| formula | system | functional | remark | result |
|---|---|---|---|---|
| amorphous SiO₂ with 4.1 OH groups/nm² | surface O atom (bonded to H and Si, and to In of the adsorbate; donating an H bond to O; 1.3 Å below the adsorbate-free surface's top heavy atom) beside intact adsorbed InMe3, coverage 0.69 per nm² | PBEsol ΔSCF on r²SCAN+rVV10 geometries | its lab check passed, but had no case like this; one small patch, and a learned potential made the glass; the surface is metastable, as it has a lower form | O 1s core ionization energy (relative to the vacuum level of the surface with no adsorbate, calibrated using one experimental peak) 538.69 eV; EB(O 1s) − EB(substrate O 1s) 0.53 eV |
| hydroxylated α-Al₂O₃(0001) surface with 15.3 bridging OH groups per nm² | surface O atom (bonded to H and 2 Al, and to Hf of the adsorbate; donating 2 H bonds to O; level with the adsorbate-free surface's top heavy atom; O-Al 1.91 to 2.02 Å, O-adsorbate Hf 2.18 Å) beside the adsorbed product of the step O-H* + HfI4 → O-HfI3* + HI, coverage 0.73 per nm² | HSE06 ΔSCF on r²SCAN+rVV10 geometries | its lab check passed, but had no case like this; the product may have lower forms | O 1s core ionization energy (relative to the vacuum level of the surface with no adsorbate, calibrated using one experimental peak) 536.23 eV; EB(O 1s) − EB(substrate O 1s) 2.07 eV |
| Ir(111), with a quarter layer of O in fcc hollows (2×2) | O atom (in C4H10AlO; bonded to C and Al, and to Ir of the surface) of reacted AlMe2(OiPr) (split into C4H10AlO (on Ir and O) and CH3 (on O)), coverage 0.98 per nm² | r²SCAN ΔSCF on r²SCAN+rVV10 geometries | its lab check passed, but had no case like this; other products may be lower | O 1s XPS peak position on a Fermi-referenced binding-energy scale calibrated with one measured line 530.83 eV |
| surface-hydroxylated m-HfO₂(-111) (2.3 OH_t and 2.3 OH_br per nm²) | surface O atom (bonded to 3 Hf, and to C of the adsorbate; 1.5 Å below the adsorbate-free surface's top heavy atom) beside intact adsorbed CO2, coverage 0.76 per nm² | PBEsol ΔSCF on r²SCAN+rVV10 geometries | its lab check passed, but had no case like this; at best metastable, as a reacted form is lower | O 1s core ionization energy (relative to the vacuum level of the surface with no adsorbate, calibrated using one experimental peak) 537.28 eV; EB(O 1s) − EB(substrate O 1s) 1.94 eV |
| amorphous HfO2 between TiN(001) electrodes with 5.2 more O per nm² | O atom (bonded to 2 Hf at 1.95 to 1.96 Å with an angle of 141°; 4.5 Å into the amorphous HfO2 from the electrode's outer plane) in a stack | PBEsol ΔSCF on r²SCAN geometries | atoms' shifts narrowly missed their lab check; one small model of the interface; the stack has a lower, rebuilt form; the oxide's binding energies are probably too high | Fermi-level-referenced O 1s binding energy (calibrated with one measured line) 529.58 eV |
| ZrO₂(-111) (monoclinic, hydroxylated, bridging OH at 4.5 nm⁻²) | surface O atom (bonded to H and Zr, and to C of the adsorbate; 0.7 Å above the adsorbate-free surface's top heavy atom) beside intact adsorbed hexafluoroacetylacetone (enol), coverage 0.75 per nm² | r²SCAN ΔSCF on r²SCAN+rVV10 geometries | its lab check passed, but had no case like this; at best metastable, as a reacted form is lower; a bond of the surface opens | O 1s core ionization energy (relative to the vacuum level of the surface with no adsorbate, calibrated using one experimental peak) 537.87 eV; EB(O 1s) − EB(substrate O 1s) 3.21 eV; initial-state component of the O 1s binding energy shift with respect to the substrate line 2.05 eV; relaxation contribution to the O 1s chemical shift with respect to the substrate peak 1.16 eV |
| clean amorphous InGaZnO₄ | surface O atom (bonded to Ga, and to C of the adsorbate; 0.4 Å above the adsorbate-free surface's top heavy atom) beside intact adsorbed CoCp(CO)2, coverage 0.86 per nm² | HSE06 ΔSCF on r²SCAN+rVV10 geometries | its lab check passed, but had no case like this; one small patch, and a learned potential made the glass; a bond of the surface opens | O 1s core ionization energy (relative to the vacuum level of the surface with no adsorbate, calibrated using one experimental peak) 537.44 eV; EB(O 1s) − EB(substrate O 1s) 1.40 eV |